* monoclinic Ge₂TeSe₄S₂ (Cm): r2SCAN+rVV10 average distance from Se to its 3 nearest neighbors 2.610 angstrom, average distance from S to its 3 nearest neighbors 2.572 angstrom
* La4Y4Sc (I4/mmm), (100) surface, 10.6 Å film: DFT (PBEsol) work function 3.0 eV
* monoclinic ordered Hf₀.₅Ti₁.₅CSi (Pm), neutral vacancy on the carbon sublattice (V_C) (next to 1 Hf and 5 Ti), 32-atom supercell: hybrid DFT (HSE06) DOS within ~0.4 eV of E_F 0.382 states/eV per atom
* trigonal SrNiTeO₆(112̄0) surface (P312), thickness t = 5.0 Å: SCAN+rVV10 total magnetic moment per atom 0.2 Bohr magnetons per atom
* Sr2Ag3In6 (P31m), neutral H interstitial, 33-atom cell: DFT (PBEsol) DOS within ~0.4 eV of E_F 0.404 states/eV per atom
* tetragonal NiAu₃ (P4/mmm): r2SCAN+SOC DOS within ~0.4 eV of E_F 0.826 states/eV per atom
* Hf3TiCr2Ir2 (I4mm): MACE-MPA-0 (machine-learned potential) G_Hill 61.06 GPa, E_Hill 161.8 GPa, frequency of the highest optical mode at Γ in the computed cell 226.1 cm⁻¹, mixing enthalpy with respect to P4/mmm Hf₂CrIr and P4/mmm Ti₂CrIr 30.45 meV per atom, Voigt-Reuss-Hill Poisson ratio ν_VRH 0.325, longitudinal wave velocity of the polycrystalline aggregate 4.165 km s⁻¹
* rhombohedral FeCo₃Ni₃(112̄0) surface (R3m), thickness t = 3.7 Å: MACE-MPA-0 (machine-learned potential) surface energy σ 2.4 J/m2
* M'-LuTaO4 (P2/c), neutral Ta vacancy, 24-atom cell: DFT (PBEsol) total spin moment m_s of the cell 5 μB, maximum local spin moment 0.869 μB
* Ti2W2CN (I-4m2), (100) surface, 6.3 Å film: DFT (PBEsol) calculated band-gap energy 0.0 eV
* Zr₂NiZn₃, (101̄0) surface slab, slab thickness of about 9 Å, indexed in the ordered cell, Zn atoms nearest the surface replaced with Hg: hybrid DFT (HSE06) DOS within ~0.2 eV of E_F 0.507 states/eV per atom, near-E_F spin polarization 2.34 %, maximum local spin moment 0.819 μB
* monoclinic PtAg₂(100) surface (P2/m), thickness t = 13.8 Å: r2SCAN+SOC work function 4.8 eV